Simulation summary

Task: estimate the r2SCAN meta-GGA result for Nb₄Pt₅Ge₅ (I4̄, tetragonal).
Answer: electrons per atom (filled shells, Ge 4p) 3.0 and band centre from the valence band top (filled shells, Ge 4p) -2.79 eV

Q: What does r²SCAN+U give for K₃UO₄ (P2/c, monoclinic)?
A: The electrons per atom (filled shells, O 2p) is 4.8 and the band centre from the valence band top (filled shells, O 2p) is -2.58 eV.

Task: estimate the r²SCAN+U result for 1T-Li₂MnO₂.
Answer: electrons per atom (filled shells, Mn 3d) 5.2, band centre from the valence band top (filled shells, Mn 3d) -2.60 eV, electrons per atom (filled shells, O 2p) 5.4 and band centre from the valence band top (filled shells, O 2p) -3.16 eV

Q: What does r2SCAN meta-GGA give for ZrPt₂In₇ (I4/mmm, tetragonal)?
A: The electrons per atom (filled shells, In 5p) is 2.0 and the band centre from the Fermi level (filled shells, In 5p) is -3.84 eV.

Q: What does r²SCAN+rVV10 give for Cs2La6N2Te7 (C2/m)?
A: The electrons per atom (filled shells, N 2p) is 3.8, the band centre from the valence band top (filled shells, N 2p) is -1.40 eV, the electrons per atom (filled shells, Te 5s) is 1.7, the band centre from the valence band top (filled shells, Te 5s) is -9.72 eV, the electrons per atom (filled shells, Te 5p) is 4.7 and the band centre from the valence band top (filled shells, Te 5p) is -1.26 eV.

Q: What does r2SCAN meta-GGA give for Y2FeIr3P4 (P-4m2)?
A: The electrons per atom (filled shells, Y 4d) is 2.2, the band centre from the Fermi level (filled shells, Y 4d) is -3.21 eV, the electrons per atom (filled shells, Fe 3d) is 6.8, the band centre from the Fermi level (filled shells, Fe 3d) is -2.44 eV, the electrons per atom (filled shells, Ir 5d) is 7.9 and the band centre from the Fermi level (filled shells, Ir 5d) is -3.88 eV.

Q: What does r2SCAN meta-GGA give for ZrPtZn (Cmcm)?
A: The electrons per atom (filled shells, Zr 4d) is 3.2, the band centre from the Fermi level (filled shells, Zr 4d) is -2.76 eV, the electrons per atom (filled shells, Pt 5d) is 8.9, the band centre from the Fermi level (filled shells, Pt 5d) is -4.17 eV, the electrons per atom (filled shells, Zn 3d) is 10 and the band centre from the Fermi level (filled shells, Zn 3d) is -7.56 eV.

Task: estimate the r2SCAN meta-GGA result for BiTa7O19 (P-6c2).
Answer: electrons per atom (filled shells, Bi 6s) 1.9, band centre from the valence band top (filled shells, Bi 6s) -7.93 eV, electrons per atom (filled shells, Bi 6p) 1.1, band centre from the valence band top (filled shells, Bi 6p) -3.58 eV, electrons per atom (filled shells, Ta 5d) 2.3 and band centre from the valence band top (filled shells, Ta 5d) -3.87 eV

Q: What does r2SCAN meta-GGA give for ScZrFeIr (F4̄3m, cubic)?
A: The electrons per atom (filled shells, Sc 3d) is 1.9, the band centre from the Fermi level (filled shells, Sc 3d) is -2.25 eV, the electrons per atom (filled shells, Zr 4d) is 3.1, the band centre from the Fermi level (filled shells, Zr 4d) is -2.52 eV, the electrons per atom (filled shells, Fe 3d) is 7.0 and the band centre from the Fermi level (filled shells, Fe 3d) is -1.24 eV.

Task: estimate the r2SCAN meta-GGA result for CaAu₂In (P6₃/mmc, hexagonal).
Answer: electrons per atom (filled shells, Au 5d) 9.7, band centre from the Fermi level (filled shells, Au 5d) -4.69 eV, electrons per atom (filled shells, In 5s) 1.5, band centre from the Fermi level (filled shells, In 5s) -5.62 eV, electrons per atom (filled shells, In 5p) 2.6 and band centre from the Fermi level (filled shells, In 5p) -2.87 eV

Q: What does r²SCAN+U give for Y₂ZnMnO₆ (P2₁/c, monoclinic)?
A: The electrons per atom (filled shells, Y 4d) is 1.2, the band centre from the valence band top (filled shells, Y 4d) is -2.81 eV, the electrons per atom (filled shells, Zn 3d) is 9.9, the band centre from the valence band top (filled shells, Zn 3d) is -4.37 eV, the electrons per atom (filled shells, Mn 3d) is 4.8 and the band centre from the valence band top (filled shells, Mn 3d) is -3.58 eV.

Task: estimate the r2SCAN meta-GGA result for Hf₂Pt₃Zn (P4mm, tetragonal).
Answer: electrons per atom (filled shells, Hf 5d) 3.1, band centre from the Fermi level (filled shells, Hf 5d) -3.32 eV, electrons per atom (filled shells, Pt 5d) 9.0, band centre from the Fermi level (filled shells, Pt 5d) -3.73 eV, electrons per atom (filled shells, Zn 3d) 9.9 and band centre from the Fermi level (filled shells, Zn 3d) -7.74 eV

Task: estimate the r2SCAN meta-GGA result for cobalt thiogallate (I4̄2m, tetragonal).
Answer: electrons per atom (filled shells, Co 3d) 7.4, band centre from the valence band top (filled shells, Co 3d) -2.29 eV, electrons per atom (filled shells, Ga 4s) 1.0, band centre from the valence band top (filled shells, Ga 4s) -7.84 eV, electrons per atom (filled shells, Ga 4p) 1.7 and electrons per atom (filled shells, S 3p) 4.7

Q: What does r2SCAN meta-GGA give for Ba₂Mg₆ZnGa (R3̄m, rhombohedral)?
A: The electrons per atom (filled shells, Ga 4p) is 3.9 and the band centre from the Fermi level (filled shells, Ga 4p) is -1.99 eV.

Q: What does r2SCAN meta-GGA give for IrCuSn₂ (P3̄m1, trigonal)?
A: The electrons per atom (filled shells, Ir 5d) is 8.2, the band centre from the Fermi level (filled shells, Ir 5d) is -2.78 eV, the electrons per atom (filled shells, Cu 3d) is 9.7, the band centre from the Fermi level (filled shells, Cu 3d) is -3.43 eV, the electrons per atom (filled shells, Sn 5s) is 1.5 and the band centre from the Fermi level (filled shells, Sn 5s) is -7.49 eV.

Q: What does r2SCAN meta-GGA give for Sr2Pd3Ge2 (C2/m)?
A: The electrons per atom (filled shells, Pd 4d) is 9.4, the band centre from the Fermi level (filled shells, Pd 4d) is -3.11 eV, the electrons per atom (filled shells, Ge 4s) is 1.6, the band centre from the Fermi level (filled shells, Ge 4s) is -8.61 eV, the electrons per atom (filled shells, Ge 4p) is 3.3 and the band centre from the Fermi level (filled shells, Ge 4p) is -2.74 eV.

Task: estimate the r2SCAN meta-GGA result for ScIr2Zn (P4/mmm).
Answer: electrons per atom (filled shells, Sc 3d) 2.0, band centre from the Fermi level (filled shells, Sc 3d) -2.74 eV, electrons per atom (filled shells, Ir 5d) 8.2, band centre from the Fermi level (filled shells, Ir 5d) -2.36 eV, electrons per atom (filled shells, Zn 3d) 9.9 and band centre from the Fermi level (filled shells, Zn 3d) -6.96 eV

Task: estimate the r²SCAN+rVV10 result for Ag₅BiTe₄ (Pmmn, orthorhombic).
Answer: electrons per atom (filled shells, Ag 4d) 9.9, band centre from the valence band top (filled shells, Ag 4d) -4.52 eV, electrons per atom (filled shells, Bi 6s) 2.0, band centre from the valence band top (filled shells, Bi 6s) -11.15 eV, electrons per atom (filled shells, Bi 6p) 2.6 and electrons per atom (filled shells, Te 5s) 1.9

Task: estimate the r2SCAN meta-GGA result for Pt₅Cu₄Zn (P4/mmm, tetragonal).
Answer: electrons per atom (filled shells, Pt 5d) 9.2, band centre from the Fermi level (filled shells, Pt 5d) -3.00 eV, electrons per atom (filled shells, Cu 3d) 9.7, band centre from the Fermi level (filled shells, Cu 3d) -2.32 eV, electrons per atom (filled shells, Zn 3d) 10 and band centre from the Fermi level (filled shells, Zn 3d) -7.24 eV

Task: estimate the r2SCAN meta-GGA result for Th₂Fe₂In (Cmmm, orthorhombic).
Answer: electrons per atom (filled shells, In 5s) 1.2, band centre from the Fermi level (filled shells, In 5s) -5.51 eV, electrons per atom (filled shells, In 5p) 2.1 and band centre from the Fermi level (filled shells, In 5p) -1.80 eV

Q: What does r²SCAN+rVV10 give for K₄Y₃NpSe₈ (R3̄m, rhombohedral)?
A: The electrons per atom (filled shells, K 3p) is 6.0, the band centre from the valence band top (filled shells, K 3p) is -14.24 eV, the electrons per atom (filled shells, Y 4d) is 1.7, the electrons per atom (filled shells, Np 6d) is 1.9, the electrons per atom (filled shells, Np 5f) is 4.2 and the band centre from the valence band top (filled shells, Np 5f) is -0.32 eV.

Task: estimate the r2SCAN meta-GGA result for CuFeCrSe4 (P4122).
Answer: electrons per atom (filled shells, Cu 3d) 9.7, band centre from the Fermi level (filled shells, Cu 3d) -2.58 eV, electrons per atom (filled shells, Fe 3d) 6.5, band centre from the Fermi level (filled shells, Fe 3d) -3.15 eV, electrons per atom (filled shells, Cr 3d) 4.8 and band centre from the Fermi level (filled shells, Cr 3d) -2.49 eV

Task: estimate the r2SCAN meta-GGA result for Y₄Cu₃Ag (Pmmm, orthorhombic).
Answer: electrons per atom (filled shells, Y 4d) 2.2, band centre from the Fermi level (filled shells, Y 4d) -1.91 eV, electrons per atom (filled shells, Cu 3d) 9.7, band centre from the Fermi level (filled shells, Cu 3d) -3.08 eV, electrons per atom (filled shells, Ag 4d) 9.7 and band centre from the Fermi level (filled shells, Ag 4d) -5.43 eV

Task: estimate the r²SCAN+rVV10 result for C₁₄H₁₂CoN₂O₁₀ (P1̄, triclinic).
Answer: electrons per atom (filled shells, N 2p) 3.3, band centre from the valence band top (filled shells, N 2p) -5.45 eV, electrons per atom (filled shells, H 1s) 0.5, band centre from the valence band top (filled shells, H 1s) -7.70 eV, electrons per atom (filled shells, Co 3d) 7.2 and band centre from the valence band top (filled shells, Co 3d) -1.84 eV

Task: estimate the r2SCAN meta-GGA result for Sr₂BiIn₃O₈ (R3m, rhombohedral).
Answer: electrons per atom (filled shells, Bi 6s) 1.7, band centre from the valence band top (filled shells, Bi 6s) -8.71 eV, electrons per atom (filled shells, Bi 6p) 1.5, band centre from the valence band top (filled shells, Bi 6p) -3.43 eV, electrons per atom (filled shells, In 5s) 0.6 and band centre from the valence band top (filled shells, In 5s) -4.65 eV

Q: What does r2SCAN meta-GGA give for Sr₃Al₂TiO₉ (P3̄m1, trigonal)?
A: The electrons per atom (filled shells, Al 3p) is 0.6, the band centre from the Fermi level (filled shells, Al 3p) is -3.69 eV, the electrons per atom (filled shells, Ti 3d) is 2.0, the band centre from the Fermi level (filled shells, Ti 3d) is -3.10 eV, the electrons per atom (filled shells, O 2p) is 5.1 and the band centre from the Fermi level (filled shells, O 2p) is -2.09 eV.

Q: What does r2SCAN meta-GGA give for Sr2AuGa3 (Pmm2)?
A: The electrons per atom (filled shells, Au 5d) is 9.7, the band centre from the Fermi level (filled shells, Au 5d) is -4.81 eV, the electrons per atom (filled shells, Ga 4s) is 1.3, the band centre from the Fermi level (filled shells, Ga 4s) is -6.32 eV, the electrons per atom (filled shells, Ga 4p) is 2.6 and the band centre from the Fermi level (filled shells, Ga 4p) is -2.15 eV.

Q: What does r²SCAN+rVV10 give for bis(guanidinium) hexafluorosilicate (C2/m, monoclinic)?
A: The electrons per atom (filled shells, H 1s) is 0.5, the band centre from the valence band top (filled shells, H 1s) is -7.46 eV, the electrons per atom (filled shells, F 2p) is 5.7 and the band centre from the valence band top (filled shells, F 2p) is -3.90 eV.

Task: estimate the r2SCAN meta-GGA result for LaAg (Cmcm, orthorhombic).
Answer: electrons per atom (filled shells, La 5d) 2.2, band centre from the Fermi level (filled shells, La 5d) -1.54 eV, electrons per atom (filled shells, La 4f) 0.1, band centre from the Fermi level (filled shells, La 4f) -1.57 eV, electrons per atom (filled shells, Ag 4d) 9.7 and band centre from the Fermi level (filled shells, Ag 4d) -5.25 eV

Q: What does r²SCAN+rVV10 give for C₁₇H₁₃ClFNO₃ (P1̄, triclinic)?
A: The electrons per atom (filled shells, N 2p) is 3.5, the band centre from the valence band top (filled shells, N 2p) is -6.38 eV, the electrons per atom (filled shells, Cl 3p) is 5.1, the band centre from the valence band top (filled shells, Cl 3p) is -3.44 eV, the electrons per atom (filled shells, F 2p) is 5.2 and the band centre from the valence band top (filled shells, F 2p) is -6.18 eV.

Task: estimate the r2SCAN meta-GGA result for Y₂Zn₁₆In (R3m, rhombohedral).
Answer: electrons per atom (filled shells, Y 4d) 3.0, band centre from the Fermi level (filled shells, Y 4d) -2.26 eV, electrons per atom (filled shells, Zn 3d) 10, band centre from the Fermi level (filled shells, Zn 3d) -7.92 eV, electrons per atom (filled shells, In 5s) 1.5 and band centre from the Fermi level (filled shells, In 5s) -6.47 eV

Q: What does r2SCAN meta-GGA give for YAgAl (Pnma, orthorhombic)?
A: The electrons per atom (filled shells, Y 4d) is 2.0, the band centre from the Fermi level (filled shells, Y 4d) is -2.05 eV, the electrons per atom (filled shells, Ag 4d) is 9.7, the band centre from the Fermi level (filled shells, Ag 4d) is -5.43 eV, the electrons per atom (filled shells, Al 3p) is 2.6 and the band centre from the Fermi level (filled shells, Al 3p) is -2.09 eV.